r2SCAN meta-GGA predicts that fcc elemental iron has a lightness in the CIE L*a*b* color space of 80, a CIE 1976 a* coordinate of -1, a b* of 8 and a CIE 1976 a,b chroma of 8. r2SCAN meta-GGA gives orthorhombic Ca2RhPdSn4 (space group Amm2, no. 38) a lightness in the CIE L*a*b* color space of 75, a CIE 1976 a* coordinate of 1, a b* of 1 and a CIE 1976 a,b chroma of 1. r2SCAN meta-GGA gives orthorhombic CaYNi2In4 (space group Amm2, no. 38) a lightness in the CIE L*a*b* color space of 78, a CIE 1976 a* coordinate of -1, a b* of 3 and a CIE 1976 a,b chroma of 3. r2SCAN+rVV10 gives Pb2SbBr (space group R-3m) a lightness in the CIE L*a*b* color space of 78, a CIE 1976 a* coordinate of 0.00, a b* of -3 and a CIE 1976 a,b chroma of 3. r2SCAN meta-GGA predicts that hexagonal Sc4GaSiC2 (space group P-6m2, no. 187) has a lightness in the CIE L*a*b* color space of 78, a CIE 1976 a* coordinate of 0.00, a b* of 10 and a CIE 1976 a,b chroma of 10. r2SCAN meta-GGA predicts that orthorhombic Sr2RhPdIn4 (space group Amm2, no. 38) has a lightness in the CIE L*a*b* color space of 75, a CIE 1976 a* coordinate of 2, a b* of 1 and a CIE 1976 a,b chroma of 2. r2SCAN meta-GGA gives tetragonal La2Rh4CuP3 (space group P-4m2, no. 115) a lightness in the CIE L*a*b* color space of 75, a CIE 1976 a* coordinate of 3, a b* of 4 and a CIE 1976 a,b chroma of 5. r2SCAN meta-GGA gives La4RuCu (space group C2/c) a lightness in the CIE L*a*b* color space of 76, a CIE 1976 a* coordinate of -1, a b* of 3 and a CIE 1976 a,b chroma of 4. r2SCAN meta-GGA gives monoclinic PdCuGa (space group C2/m, no. 12) a lightness in the CIE L*a*b* color space of 80, a CIE 1976 a* coordinate of 0.00, a b* of 10 and a CIE 1976 a,b chroma of 10. r2SCAN meta-GGA predicts that hexagonal Y3Rh9Si2Bi3 (space group P-62m, no. 189) has a lightness in the CIE L*a*b* color space of 78, a CIE 1976 a* coordinate of 0.00, a b* of 5 and a CIE 1976 a,b chroma of 5. r2SCAN meta-GGA gives MgPd3Au2 (space group P-62m) a lightness in the CIE L*a*b* color space of 80, a CIE 1976 a* coordinate of 1, a b* of 1 and a CIE 1976 a,b chroma of 2. r2SCAN meta-GGA predicts that monoclinic La3Rh2Ge4 (space group C2/m, no. 12) has a lightness in the CIE L*a*b* color space of 73, a CIE 1976 a* coordinate of -1, a b* of -1 and a CIE 1976 a,b chroma of 2. r2SCAN meta-GGA gives tetragonal LaAg2Ga2 (space group P4/nmm, no. 129) a lightness in the CIE L*a*b* color space of 80, a CIE 1976 a* coordinate of -1, a b* of 10 and a CIE 1976 a,b chroma of 10. r2SCAN meta-GGA gives tetragonal Pd4Pt5Ge4 (space group I4/m, no. 87) a lightness in the CIE L*a*b* color space of 76, a CIE 1976 a* coordinate of 2, a b* of 2 and a CIE 1976 a,b chroma of 3. r2SCAN meta-GGA predicts that tetragonal Ga4Sn (space group I4/mmm, no. 139) has a lightness in the CIE L*a*b* color space of 94, a CIE 1976 a* coordinate of 0.00, a b* of 0.00 and a CIE 1976 a,b chroma of 0.00. r2SCAN meta-GGA gives orthorhombic Mg5Ga (space group Amm2, no. 38) a lightness in the CIE L*a*b* color space of 95, a CIE 1976 a* coordinate of 0.00, a b* of 0.00 and a CIE 1976 a,b chroma of 0.00. r2SCAN meta-GGA predicts that Pd5CuAl6 (space group Cmmm) has a lightness in the CIE L*a*b* color space of 68, a CIE 1976 a* coordinate of 32, a b* of -2 and a CIE 1976 a,b chroma of 32. r2SCAN meta-GGA predicts that LaPd2Zn4 (space group P42/mnm) has a lightness in the CIE L*a*b* color space of 80, a CIE 1976 a* coordinate of 1, a b* of 3 and a CIE 1976 a,b chroma of 3. r2SCAN meta-GGA gives rhombohedral SrZrP2 (space group R-3m, no. 166) a lightness in the CIE L*a*b* color space of 69, a CIE 1976 a* coordinate of -1, a b* of 20 and a CIE 1976 a,b chroma of 20. r2SCAN meta-GGA gives BaScIn (space group P4/nmm) a lightness in the CIE L*a*b* color space of 73, a CIE 1976 a* coordinate of -1, a b* of 1 and a CIE 1976 a,b chroma of 1. r2SCAN meta-GGA predicts that hexagonal Mn4ZnInC2 (space group P-6m2, no. 187) has a lightness in the CIE L*a*b* color space of 77, a CIE 1976 a* coordinate of -2, a b* of 3 and a CIE 1976 a,b chroma of 3. r2SCAN meta-GGA gives tetragonal LaTiAlGe2 (space group I-4m2, no. 119) a lightness in the CIE L*a*b* color space of 76, a CIE 1976 a* coordinate of 1, a b* of 9 and a CIE 1976 a,b chroma of 9. r2SCAN meta-GGA predicts that cubic CaSc3Fe (space group Pm-3m, no. 221) has a lightness in the CIE L*a*b* color space of 78, a CIE 1976 a* coordinate of 2, a b* of -4 and a CIE 1976 a,b chroma of 5. r2SCAN+rVV10 predicts that trigonal ordered Sn0.5Ge0.5As0.5P0.5 (space group P3m1, no. 156) has a lightness in the CIE L*a*b* color space of 78, a CIE 1976 a* coordinate of -2, a b* of -3 and a CIE 1976 a,b chroma of 3. r2SCAN meta-GGA predicts that La2Ir2Al (space group C2/c) has a lightness in the CIE L*a*b* color space of 75, a CIE 1976 a* coordinate of 3, a b* of 0.00 and a CIE 1976 a,b chroma of 3. r2SCAN meta-GGA gives monoclinic BaIrSn (space group C2/m, no. 12) a lightness in the CIE L*a*b* color space of 73, a CIE 1976 a* coordinate of 0.00, a b* of 3 and a CIE 1976 a,b chroma of 3. r2SCAN meta-GGA gives gamma-brass Co2Zn11 a lightness in the CIE L*a*b* color space of 82, a CIE 1976 a* coordinate of 1, a b* of -1 and a CIE 1976 a,b chroma of 2. r2SCAN meta-GGA predicts that tetragonal TaRh4Zn3 (space group P4/mmm, no. 123) has a lightness in the CIE L*a*b* color space of 78, a CIE 1976 a* coordinate of -3, a b* of 0.00 and a CIE 1976 a,b chroma of 3. r2SCAN meta-GGA predicts that monoclinic Y4RuAu (space group C2/c, no. 15) has a lightness in the CIE L*a*b* color space of 74, a CIE 1976 a* coordinate of 0.00, a b* of 3 and a CIE 1976 a,b chroma of 3. r2SCAN meta-GGA gives monoclinic Pt4Au2Si7 (space group C2/m, no. 12) a lightness in the CIE L*a*b* color space of 76, a CIE 1976 a* coordinate of 2, a b* of 1 and a CIE 1976 a,b chroma of 2. r2SCAN meta-GGA gives URhAl (space group P-62m) a lightness in the CIE L*a*b* color space of 79, a CIE 1976 a* coordinate of -1, a b* of 7 and a CIE 1976 a,b chroma of 7. r2SCAN meta-GGA predicts that orthorhombic CaAuGa3 (space group Cmcm, no. 63) has a lightness in the CIE L*a*b* color space of 80, a CIE 1976 a* coordinate of -2, a b* of 2 and a CIE 1976 a,b chroma of 3.